CH$_{2}$NH$_{2}$* → CH$_{2}$NH* + H* on Ru(10$\bar{1}$5) by harmonic transition-state theory on RPBE//rev-vdW-DF2 => log10 k$_{f}$(200 °C) in s⁻¹ 3.1, log10 k$_{f}$(300 °C) in s⁻¹ 4.8, log10 k$_{f}$(400 °C) in s⁻¹ 6.1, 300 °C reverse rate constant per site at unit coverages, log10(k/s⁻¹) 1.5
the reaction Ta(CH3)3* → Ta(CH3)2* + CH3* on Al-terminated Al3Ta(110) by harmonic transition-state theory on optB88-vdW//rev-vdW-DF2 (remark: the same calculation in rev-vdW-DF2 missed its lab check on barriers; the saddle has no imaginary mode on a rigid slab) => log10 k$_{f}$(200 °C) in s⁻¹ 7.4, log10 k$_{f}$(300 °C) in s⁻¹ 8.5, log10 k$_{f}$(400 °C) in s⁻¹ 9.2, 300 °C reverse rate constant per site at unit coverages, log10(k/s⁻¹) 6.8
the reaction Mo((CH3)3CN)2Cl2* + Zn(C2H5)2* → Mo((CH3)3CN)2Cl* + Zn(C2H5)2Cl* on Mo(110) by harmonic transition-state theory on r²SCAN+rVV10//rev-vdW-DF2 (remark: the same calculation in rev-vdW-DF2 missed its lab check on barriers; close to its periodic image, so may depend on the cell's size; the barrier may be far too high, as the path may not begin at the reactant's lowest pose; only an estimate, as no saddle converged; a reactant or product has no intact minimum) => log10 of the forward reaction rate per site in s⁻¹ at unit coverages and 200 °C -0.2, log10 of the forward reaction rate per site in s⁻¹ at unit coverages and 300 °C 1.7, log10 of the forward reaction rate per site in s⁻¹ at unit coverages and 400 °C 3.1
C$_{2}$H$_{5}$* → CH$_{3}$* + CH$_{2}$* on Al/Ni-terminated NiAl(110) by harmonic transition-state theory on r²SCAN+rVV10//rev-vdW-DF2 (remark: the same calculation in rev-vdW-DF2 missed its lab check on barriers) => log10 k$_{f}$(200 °C) in s⁻¹ -0.5, log10 k$_{f}$(300 °C) in s⁻¹ 1.7, log10 k$_{f}$(400 °C) in s⁻¹ 3.3, 300 °C reverse rate constant per site at unit coverages, log10(k/s⁻¹) 5.0
CH$_{3}$CH$_{2}$O* → CH$_{3}$CHO* + H* on Cu(111) by harmonic transition-state theory on optB88-vdW//rev-vdW-DF2 (remark: the same calculation in rev-vdW-DF2 missed its lab check on barriers) => log10 k$_{f}$(200 °C) in s⁻¹ 2.3, log10 k$_{f}$(300 °C) in s⁻¹ 4.3, log10 k$_{f}$(400 °C) in s⁻¹ 5.7, 300 °C reverse rate constant per site at unit coverages, log10(k/s⁻¹) 7.8
surface reaction NH$_{3}$(ads) + Br(ads) → NH$_{2}$(ads) + HBr(ads) on Si-terminated C49 TiSi$_{2}$(021) (a < c < b setting) by harmonic transition-state theory on RPBE//rev-vdW-DF2 => log10 of the forward reaction rate per site in s⁻¹ at unit coverages and 200 °C 4.5, log10 of the forward reaction rate per site in s⁻¹ at unit coverages and 300 °C 6.0, log10 of the forward reaction rate per site in s⁻¹ at unit coverages and 400 °C 7.1, 300 °C reverse rate constant per site at unit coverages, log10(k/s⁻¹) 8.9
decomposition of chemisorbed or physisorbed CH$_{3}$NC to surface-bound CH$_{2}$NC and H on Co/Si-terminated CoSi(100) by harmonic transition-state theory on optB88-vdW//rev-vdW-DF2 (remark: the same calculation in rev-vdW-DF2 missed its lab check on barriers) => log10 k$_{f}$(200 °C) in s⁻¹ 0.4, log10 k$_{f}$(300 °C) in s⁻¹ 2.3, log10 k$_{f}$(400 °C) in s⁻¹ 3.6, 300 °C reverse rate constant per site at unit coverages, log10(k/s⁻¹) 8.6
reaction Mo((CH3)3CNH)N* → MoN* + (CH3)3CNH* on Mo/N-terminated β-Mo2N(001) by harmonic transition-state theory on r²SCAN+rVV10//rev-vdW-DF2 (remark: the same calculation in rev-vdW-DF2 missed its lab check on barriers; no saddle, as the path falls straight to the products) => log10 k$_{f}$(200 °C) in s⁻¹ 1.9, log10 k$_{f}$(300 °C) in s⁻¹ 3.7, log10 k$_{f}$(400 °C) in s⁻¹ 4.9, 300 °C reverse rate constant per site at unit coverages, log10(k/s⁻¹) 10.3
elementary step Al(CH$_{3}$CH(CH$_{2}$)CH$_{3}$)(ads) → Al(ads) + CH$_{3}$CH(CH$_{2}$)CH$_{3}$(ads) on the mixed Al/Rh-terminated RhAl(110) surface by harmonic transition-state theory on r²SCAN+rVV10//rev-vdW-DF2 (remark: the same calculation in rev-vdW-DF2 missed its lab check on barriers) => log10 k$_{f}$(200 °C) in s⁻¹ -3.0, log10 k$_{f}$(300 °C) in s⁻¹ -0.3, log10 k$_{f}$(400 °C) in s⁻¹ 1.5, 300 °C reverse rate constant per site at unit coverages, log10(k/s⁻¹) 7.9
the reaction CH3F* → CH3* + F* on Si-terminated hexagonal MoSi2(10-11) by harmonic transition-state theory on rev-vdW-DF2 (remark: this method missed its lab check on barriers) => log10 k$_{f}$(200 °C) in s⁻¹ 5.1, log10 k$_{f}$(300 °C) in s⁻¹ 6.3, log10 k$_{f}$(400 °C) in s⁻¹ 7.2, 300 °C reverse rate constant per site at unit coverages, log10(k/s⁻¹) -10.9, log10 γ at 300 °C, γ = reaction probability per gas-surface collision -5.9
reaction CH* → C* + H* on Ni/Si-terminated NiSi(010) (axes b < a < c) by harmonic transition-state theory on r²SCAN+rVV10//rev-vdW-DF2 (remark: the same calculation in rev-vdW-DF2 missed its lab check on barriers) => log10 k$_{f}$(200 °C) in s⁻¹ 3.4, log10 k$_{f}$(300 °C) in s⁻¹ 5.1, log10 k$_{f}$(400 °C) in s⁻¹ 6.3, 300 °C reverse rate constant per site at unit coverages, log10(k/s⁻¹) 7.8
reaction HCN* → CH* + N* on Ir(111) precovered with 5.8 CH per nm², A = 1.03 nm² by harmonic transition-state theory on RPBE//rev-vdW-DF2 => log10 k$_{f}$(200 °C) in s⁻¹ -1.4, log10 k$_{f}$(300 °C) in s⁻¹ 1.0, log10 k$_{f}$(400 °C) in s⁻¹ 2.8, 300 °C reverse rate constant per site at unit coverages, log10(k/s⁻¹) -2.2, base-10 logarithm of the reaction probability per incident gas molecule at 300 °C, if not blocked by the layer -14.1
the reaction TaCp(CO)2* → Ta(CO)2* + (Cp)* on Si-terminated TaSi2(10-12) by harmonic transition-state theory on optB88-vdW//rev-vdW-DF2 (remark: the same calculation in rev-vdW-DF2 missed its lab check on barriers; the surface itself rearranges; DFT didn't follow the whole path) => log10 k$_{f}$(200 °C) in s⁻¹ -11.8, log10 k$_{f}$(300 °C) in s⁻¹ -7.6, log10 k$_{f}$(400 °C) in s⁻¹ -4.6, 300 °C reverse rate constant per site at unit coverages, log10(k/s⁻¹) 1.3
decomposition of chemisorbed or physisorbed Hf(NH$_{2}$) to surface-bound Hf(NH) and H on Hf/N-terminated HfN(100) by harmonic transition-state theory on optB88-vdW//rev-vdW-DF2 (remark: the same calculation in rev-vdW-DF2 missed its lab check on barriers; the program warned about an electronic state; the barrier may be too low, as DFT didn't follow the whole path) => log10 k$_{f}$(200 °C) in s⁻¹ 5.7, log10 k$_{f}$(300 °C) in s⁻¹ 7.0, log10 k$_{f}$(400 °C) in s⁻¹ 7.9, 300 °C reverse rate constant per site at unit coverages, log10(k/s⁻¹) -0.3
reaction Si(CH3)(OCH(CH2N(CH3)2)(CH3))* → dmap* + SiCH3* on Ni(111), dmap: 1-dimethylamino-2-propoxide by harmonic transition-state theory on RPBE//rev-vdW-DF2 => log10 k$_{f}$(200 °C) in s⁻¹ 2.4, log10 k$_{f}$(300 °C) in s⁻¹ 4.3, log10 k$_{f}$(400 °C) in s⁻¹ 5.6, 300 °C reverse rate constant per site at unit coverages, log10(k/s⁻¹) 4.9
reaction Al(Me-amd)(CH3)* → Al(Me-amd)* + CH3* on Al-terminated RuAl(100), Me-amd: N,N'-dimethylacetamidinate by harmonic transition-state theory on RPBE//rev-vdW-DF2 => log10 k$_{f}$(200 °C) in s⁻¹ 1.4, log10 k$_{f}$(300 °C) in s⁻¹ 3.5, log10 k$_{f}$(400 °C) in s⁻¹ 5.0, 300 °C reverse rate constant per site at unit coverages, log10(k/s⁻¹) 6.5
the reaction O2* → 2 O* on Rh(111) precovered with 1.9 (Cp) per nm², 1.57 nm² cell by harmonic transition-state theory on optB88-vdW//rev-vdW-DF2 (remark: the same calculation in rev-vdW-DF2 missed its lab check on clean surfaces' barriers) => log10 k$_{f}$(200 °C) in s⁻¹ 12.6, log10 k$_{f}$(300 °C) in s⁻¹ 12.6, log10 k$_{f}$(400 °C) in s⁻¹ 12.7, 300 °C reverse rate constant per site at unit coverages, log10(k/s⁻¹) -9.1
conversion of adsorbed MoCl$_{4}$ and adsorbed SiCl$_{3}$ into adsorbed MoCl$_{3}$ and adsorbed SiCl$_{4}$ on Si-terminated Mo$_{3}$Si(110) by harmonic transition-state theory on r²SCAN+rVV10//rev-vdW-DF2 (remark: the same calculation in rev-vdW-DF2 missed its lab check on barriers; further bonds break past the saddle) => log10 of the forward reaction rate per site in s⁻¹ at unit coverages and 200 °C 0.2, log10 of the forward reaction rate per site in s⁻¹ at unit coverages and 300 °C 2.4, log10 of the forward reaction rate per site in s⁻¹ at unit coverages and 400 °C 3.9, 300 °C reverse rate constant per site at unit coverages, log10(k/s⁻¹) 6.5
dissociation of SiH$_{2}$N(C(CH$_{3}$)(NCH$_{3}$))(CH$_{3}$)* into SiHN(C(CH$_{3}$)(NCH$_{3}$))(CH$_{3}$)* and H* on Si-terminated NiSi$_{2}$(111) by harmonic transition-state theory on optB88-vdW//rev-vdW-DF2 (remark: the same calculation in rev-vdW-DF2 missed its lab check on barriers) => log10 k$_{f}$(200 °C) in s⁻¹ 6.3, log10 k$_{f}$(300 °C) in s⁻¹ 7.4, log10 k$_{f}$(400 °C) in s⁻¹ 8.2, 300 °C reverse rate constant per site at unit coverages, log10(k/s⁻¹) 7.7
surface decomposition of SiBr$_{2}$Cl* to SiBrCl* + Br* on the Si termination of NbSi$_{2}$(10$\bar{1}$2) by harmonic transition-state theory on optB88-vdW//rev-vdW-DF2 (remark: the same calculation in rev-vdW-DF2 missed its lab check on barriers) => log10 k$_{f}$(200 °C) in s⁻¹ 11.0, log10 k$_{f}$(300 °C) in s⁻¹ 11.3, log10 k$_{f}$(400 °C) in s⁻¹ 11.5, 300 °C reverse rate constant per site at unit coverages, log10(k/s⁻¹) 8.1
C2* → 2 C* on the Pt(111) surface by harmonic transition-state theory on rev-vdW-DF2 (remark: this method missed its lab check on barriers; no saddle, as the path falls straight to the products) => log10 k$_{f}$(200 °C) in s⁻¹ 11.2, log10 k$_{f}$(300 °C) in s⁻¹ 11.4, log10 k$_{f}$(400 °C) in s⁻¹ 11.6, 300 °C reverse rate constant per site at unit coverages, log10(k/s⁻¹) 1.3
reaction Co(acac)* → Co(CH3C(O)CHC(CH2)O)* + H* on Al/Co-terminated CoAl(110), acac: acetylacetonate by harmonic transition-state theory on optB88-vdW//rev-vdW-DF2 (remark: the same calculation in rev-vdW-DF2 missed its lab check on barriers; the program warned about an electronic state) => log10 k$_{f}$(200 °C) in s⁻¹ 5.8, log10 k$_{f}$(300 °C) in s⁻¹ 7.2, log10 k$_{f}$(400 °C) in s⁻¹ 8.2, 300 °C reverse rate constant per site at unit coverages, log10(k/s⁻¹) 3.3
CFCCHC(CF$_{2}$)O_ads → CF$_{2}$CCHCCF_ads + O_ads on aluminum-terminated theta-phase CuAl$_{2}$(001) by harmonic transition-state theory on RPBE//rev-vdW-DF2 => log10 k$_{f}$(200 °C) in s⁻¹ 2.6, log10 k$_{f}$(300 °C) in s⁻¹ 4.6, log10 k$_{f}$(400 °C) in s⁻¹ 6.0, 300 °C reverse rate constant per site at unit coverages, log10(k/s⁻¹) -6.4
surface decomposition of Al(CH$_{3}$)F$_{2}$* to Al(CH$_{3}$)F* + F* on the Al termination of Al$_{3}$Ti(110) by harmonic transition-state theory on optB88-vdW//rev-vdW-DF2 (remark: the same calculation in rev-vdW-DF2 missed its lab check on barriers) => log10 k$_{f}$(200 °C) in s⁻¹ 6.7, log10 k$_{f}$(300 °C) in s⁻¹ 7.8, log10 k$_{f}$(400 °C) in s⁻¹ 8.6, 300 °C reverse rate constant per site at unit coverages, log10(k/s⁻¹) 11.7, log10 γ at 300 °C, γ = reaction probability per gas-surface collision 0.0